Task: estimate the PBEsol result for a thallium atom occupying an indium lattice site (TlIn) in AgCuInGaSe4 (space group I-4, tetragonal) (1/4 substitution).
Answer: energy of substitution 0.85 eV

Task: estimate the BEEF-vdW result for a gold atom occupying a nickel lattice site (AuNi) (site 2 of 2) in Ni3GeS2Se2 (space group C2, monoclinic) (1/12 substitution) (remark: doubtful: it includes the strain energy of another functional's geometry).
Answer: energy of substitution 0.91 eV

Task: estimate the r2SCAN+SOC result for K substituting for Sr (3-fold site) in Sr2Ag (space group C2/m) (1 in 24) (remark: doubtful: it includes the strain energy of another functional's geometry).
Answer: energy of substitution 0.58 eV

Task: estimate the rev-vdW-DF2 result for a scandium atom occupying a gold lattice site (ScAu) in L12 AuCu3 (space group Pm-3m, cubic) (1/8 substitution) (remark: doubtful: it includes the strain energy of another functional's geometry).
Answer: energy of substitution -0.40 eV

Q: What does r2SCAN+rVV10 give for a copper atom occupying a platinum lattice site (CuPt) (4-fold site) in Ca2TiPt3Si4 (space group C222, orthorhombic) (1/9 substitution)?
A: The energy of substitution is 1.73 eV.

Task: estimate the r2SCAN+rVV10 result for a copper atom occupying a nickel lattice site (CuNi) in Heusler LiNi2Ge (space group Fm-3m, cubic) (1/16 substitution).
Answer: energy of substitution 0.38 eV

Task: estimate the r2SCAN result for a cadmium atom occupying a silver lattice site (CdAg) (2-fold site) in silver antimony disulfide (space group P-1, triclinic) (1/8 substitution).
Answer: energy of substitution 0.39 eV

Task: estimate the LDA result for a rhenium atom occupying a zinc lattice site (ReZn) in indium gallium zinc oxide (space group R3m, rhombohedral) (1/4 substitution) (remark: doubtful: it includes the strain energy of another functional's geometry).
Answer: energy of substitution 5.13 eV

Q: What does vdW-DF2 give for a gallium atom occupying a tin lattice site (GaSn) in CaZnSn (space group F-43m, cubic) (1/8 substitution) (remark: doubtful: it includes the strain energy of another functional's geometry)?
A: The energy of substitution is 0.26 eV.

Q: What does r2SCAN give for a carbon atom occupying a nitrogen lattice site (CN) (site 8 of 8) in InGaN2 (space group Cm, monoclinic) (1/16 substitution)?
A: The energy of substitution is 3.23 eV.

Q: What does r2SCAN give for a sodium atom occupying a molybdenum lattice site (NaMo) in Mo2GaC MAX phase (space group P6_3/mmc, hexagonal) (1/16 substitution)?
A: The energy of substitution is 1.10 eV.

Task: estimate the PBEsol result for a substitutional yttrium dopant (YCr) (12-fold site) in delta-chromium metal (1/32 substitution).
Answer: energy of substitution 4.27 eV

Q: What does PET-OMat-S (machine-learned potential) give for a manganese atom occupying a silicon lattice site (MnSi) in Nb3Si2 (space group P4/mbm, tetragonal) (1/12 substitution)?
A: The energy of substitution is 1.69 eV.

Q: What does HSE06 give for Ge substituting for C in LaPt2B2C (space group I4/mmm) (1 in 5)?
A: The energy of substitution is 2.43 eV.

Task: estimate the HSE06 result for Br substituting for Se in Cd2SnSe4 (space group I-42m) (1 in 20).
Answer: energy of substitution 0.37 eV

Q: What does r2SCAN+SOC give for an indium atom occupying a tin lattice site (InSn) (site 4 of 5) in AuCu6Sn5 (space group Pm, monoclinic) (1/10 substitution) (remark: doubtful: it includes the strain energy of another functional's geometry)?
A: The energy of substitution is -0.05 eV.